{"compound": "LiSrLa3FeO8", "space_group": "Amm2", "method": "r²SCAN+U", "ΔE to next VB (same spin) [eV]": 0.12}